First-principles data

compound & case & theory & remark & result \\
\hline
a bilayer of MoSiGeN4 (N-Ge-N-Mo-N-Si-N from the bottom) on MoSi2N4 with its upper layer shifted 5/6 of the cell's long diagonal from AbBcBbA AbBcBbA stacking & sites lettered from the bottom, anions in capitals, strained to a common lattice, AbBcBbA BcCaCcB is at 1/3 & r2SCAN+rVV10 & not checked against measurements & energy referenced to the AbBcBbA BcCaCcB stacking configuration 43.00 meV per unit cell; interlayer separation measured between the facing planes of atoms 3.198 angstrom; potential step (top vacuum minus bottom vacuum) 553.4 mV \\
a bilayer of WSiGeN4 (N-Si-N-W-N-Ge-N from the bottom) on WSiGeN4 (N-Ge-N-W-N-Si-N from the bottom) midway between AbBcBbA BcCaCcB and AbBcBbA CaAbAaC stacking & sites lettered from the bottom, anions in capitals & HSE06-D3(BJ) on r2SCAN+rVV10 geometries & not checked against measurements; sensitive to the layer spacing, which this method didn't relax & energy referenced to the AbBcBbA BcCaCcB stacking configuration 19.79 meV per unit cell \\
a bilayer of MoSiGeN4 (N-Si-N-Mo-N-Ge-N from the bottom) on MoSiGeN4 (N-Ge-N-Mo-N-Si-N from the bottom) midway between AbBcBbA BcCaCcB and AbBcBbA CaAbAaC stacking & sites lettered from the bottom, anions in capitals & DFT (LDA) & not checked against measurements & energy referenced to the AbBcBbA BcCaCcB stacking configuration 11.63 meV per unit cell; interlayer separation measured between the facing planes of atoms 3.100 angstrom \\